Computed values

compound	space group	functional	bulk modulus B [GPa]	lab value
SrHgAsH	P3m1	MACE-MPA-0+D3(BJ) (machine-learned potential)	50	-
Hg7S3SeTe3	No. 160	PET-OMat-S (machine-learned potential)	39	-
CsScSe2	No. 15	PET-OMAD-S (machine-learned potential)	11	-
In2GaSb3	No. 156	DFT (PBEsol)	45	-
Rb2PdF2IBr	No. 6	SevenNet-0 (machine-learned potential)	12	-
MgB2SiO6	No. 148	MACE-MPA-0 (machine-learned potential)	168	-
Cu4Sb	No. 87	r2SCAN meta-GGA	122	-
Pb2CdI6	P-31m	rVV10	17	-
α-Sn	Fd-3m	PET-OMAD-S (machine-learned potential)	42	bulk modulus 42.5 GPa (semiconducting form)
ZrTaSi2	No. 26	DFT (PBEsol)	181	-
LaLuS2F2	No. 12	DFT (PBEsol)	101	-
Be3Zn3Se5Te	No. 156	PET-OMAD-S (machine-learned potential)	65	-
NbSb4	C2/c	r2SCAN meta-GGA	67	-
Nb2TaVC2	No. 8	DFT (PBEsol)	237	-
C3BrN	No. 11	PET-MAD-S 1.6+D3(BJ) (machine-learned potential)	12	-
AlNi2Cu3	P6/mmm	DFT (PBEsol)	161	-
CsGeSb	P3m1	MACE-MPA-0 (machine-learned potential)	32	-
IrRh	No. 187	PET-OMAD-S (machine-learned potential)	332	-
Zr6Al2GaC3	C2/m	PET-OMAD-S (machine-learned potential)	114	-
Ag3SbS2Se2	No. 5	DFT (PBEsol)	39	-
ZrAuGe2	No. 129	MACE-MPA-0 (machine-learned potential)	133	-
Ba4Mg3ZnGe4	I-42m	SevenNet-l3i5 (machine-learned potential)	25	-
YCo2Ag	No. 123	MACE-MPA-0 (machine-learned potential)	106	-
TaPt	No. 129	PET-OMAD-S (machine-learned potential)	242	-